With r²SCAN+rVV10 with HSE06 band edges, we obtain for Ia-3 Mg3P2(100) on I-42m Cu2CdGeSe4(001) a valence band offset Ev(Mg3P2) − Ev(Cu2CdGeSe4) of -1.45 eV and a conduction band offset Ec(Mg3P2) − Ec(Cu2CdGeSe4) of -0.0432 eV.